* clean RuAl(110), C atom (bonded to 2 H, N and C; one of 2 alike) of intact adsorbed HNEt2, θ = 1.00 nm⁻²: r2SCAN+rVV10 shortest C–H bond 1.09 Å, distance from C to its farthest bonded H neighbor 1.10 Å, C–N bond length 1.49 Å, bonded C–C distance 1.51 Å, perpendicular height above the outermost heavy atom of the adsorbate-free substrate 3.2 Å